Calculated properties

Task: estimate the OFR2 result for Hf2Ir3CuSi4 [P-4m2].
Answer: heat of formation -0.7 eV per atom

Q: What does r²SCAN+rVV10 give for SrIn₂O₄ (strontium indium oxide) [R3̄m, #166]?
A: The heat of formation is -2.2 eV per atom.

Task: estimate the r2SCAN result for Mg₆InAl [P4/mmm, #123].
Answer: heat of formation 0.0 eV per atom

Task: estimate the WC result for Cs₂PbCl₄ [C2/m, #12].
Answer: heat of formation -1.9 eV per atom